Computed values

Crystal, Space group, System, Method, Remark, Result
ordered Sn₀.₅Si₆.₅Pb, "P-42m, tetragonal", (001) plane strained biaxially by -1.2%, PBEsol, -, "energy relative to the unstrained cell 2.740 meV/atom; mean in-plane stress, positive in tension -1.619 GPa"
Fe₄MnPdPt₄Ni₂, "P4mm, tetragonal", -, r2SCAN, -, density of states within about 0.4 eV of the Fermi level 0.679 states/eV per atom; spin polarisation near the Fermi level -54.96 %; largest spin moment on one atom 3.900 μB
Pt₃S₅Se, "R3, rhombohedral", -, optB88-vdW, doubtful: it includes the strain energy of another functional's geometry, formation energy -0.5 eV per atom
CsRbVF₂Br₄, "I-4m2, tetragonal", -, WC, -, magnetic moment 0.1 μB per atom